triclinic Mn$_{3}$Y$_{2}$O$_{6}$ (P$\bar{1}$, no. 2); r2SCAN+U; atomic volume 13.6 Å³/atom
monoclinic W$_{3}$TeSe$_{2}$S$_{3}$ (P2$_{1}$, no. 4); r2SCAN+rVV10; atomic volume 20.5 Å³/atom
rhombohedral CuY$_{2}$LiSe$_{4}$ (R3m, no. 160); r²SCAN; atomic volume 23.2 Å³/atom
cubic Rh$_{2}$Si (Fm$\bar{3}$m, no. 225); GGA-PBE; atomic volume 14.7 Å³/atom